Task: estimate the r2SCAN result for CsLiMgH4 (space group R3m).
Answer: ΔEf -0.35 eV per atom

Task: estimate the r2SCAN result for NiCoB (111) (space group P4/mbm, tetragonal).
Answer: surface energy per unit area 2.71 J m⁻²

Q: What does r2SCAN give for Lu2LaN3 (space group P-3m1, trigonal)?
A: The density is 9.85 g/cc and the E_coh per atom is 6.30 eV per atom.

Task: estimate the r2SCAN+rVV10 result for Si3BP5 (space group P-4, tetragonal).
Answer: total magnetic moment per atom 0.00 μB per atom

Task: estimate the r2SCAN result for Al3CO2 (space group P2_1/c, monoclinic).
Answer: ΔEf -1.88 eV per atom

Q: What does r2SCAN+rVV10 give for SnGa2Te (space group I-42d, tetragonal)?
A: The compression modulus is 47 GPa.

Q: What does r2SCAN give for Pd6MnZr (113) (space group P4/mmm, tetragonal)?
A: The surface energy per unit area is 1.76 J m⁻².

Q: What does r2SCAN give for K2O (space group P4_2/mnm, tetragonal)?
A: The ΔEf is -1.09 eV per atom.
Measurements on K2O (Fm-3m) find a formation enthalpy of -361.5 kJ/mol (298 K).

Task: estimate the r2SCAN result for SnCF8 (space group Pc).
Answer: V/N 14.8 Å³/atom

Task: estimate the HSE06 result for RbTlGe2Te3 (space group C2).
Answer: computed electronic band gap 1.59 eV

Task: estimate the r2SCAN result for W2NiC2 (space group Imm2) (remark: the magnetic order is undecided).
Answer: maximum local magnetic moment 0.42 Bohr magnetons, μ0M 0.13 T, magnitude of the spin polarization at the Fermi level 7 % and energy of the lowest non-ferromagnetic order relative to the ferromagnetic state 2 meV per magnetic atom

Q: What does r2SCAN give for Ti2ZnTe4 (space group C2/m, monoclinic)?
A: The V/N is 25.4 Å³/atom.